Simulation summary

GGA-PBEsol predicts that Ta4Cu in Fmmm has a θ<sub>D</sub>^el of 245.0 K.